First-principles data

With r²SCAN+rVV10, we obtain for triclinic C10H13NO4 (space group P-1, #2) a mean Bader charge (C) of 0.50 e, a mean Bader charge (H) of 0.08 e, a mean Bader charge (O) of -1.19 e and a mean Bader charge (N) of -1.29 e.